Simulation summary

compound  space group  case  theory  volume change on inserting one Br atom [Å^3]  change in total magnetization of the cell upon insertion of one Br atom [μB]
triclinic ordered Ge0.1875Si0.8125  No. 1  Br in an interstitial position (Br_{i})  DFT-r2SCAN  23.3  0.00
orthorhombic As4 Sc5 Te1  No. 71  Br in an interstitial position (Br_{i})  DFT-r2SCAN  39.7  0.00